CoSbS (001) (P2₁3), 8.8 Å film
functional: LDA+U
remark: doubtful: it includes the strain energy of another functional's geometry
surface energy γ: 1.15 J m⁻²

AlNO₄ (100) (I4̄), 6.9 Å film
functional: SevenNet-l3i5 (machine-learned potential)
surface energy γ: -0.59 J m⁻²

Hf₂TiCN₂ (101̄0) (P3̄m1), 8.3 Å film
functional: GGA-PBE
surface energy γ: 2.73 J m⁻²

monoclinic Cu₂GeS₃ (010), 11.2 Å film
functional: PET-OMat-S (machine-learned potential)
surface energy γ: 0.36 J m⁻²

wurtzite HgS (101̄0), 3.6 Å film
functional: WC
surface energy γ: 0.30 J m⁻²

ordered Si₀.₅Ge₀.₅O₂ (110) (I4₁md), 8.6 Å film
functional: GGA-PBEsol
surface energy γ: 1.13 J m⁻²

RuIr (112̄0) (R3̄m), 8.1 Å film
functional: DFT-LDA
remark: doubtful: it includes the strain energy of another functional's geometry
surface energy γ: 3.57 J m⁻²

ordered Ga₀.₅Al₀.₅P (112̄0) (P3m1), 9.6 Å film
functional: GGA-PBEsol
surface energy γ: 0.85 J m⁻²